Simulation summary

TiPrGe(1 0 0) surface in P4/nmm, tetragonal, t_film = 8.0 Å by PBEsol -> spin polarisation in the vicinity of the Fermi level 71.72 %, maximum atom-resolved spin moment 2.308 Bohr magnetons
InCa5 in P4/mmm, tetragonal, Mg_In center, 1/4 substitution by r²SCAN+rVV10 -> energy of substitution 0.96 eV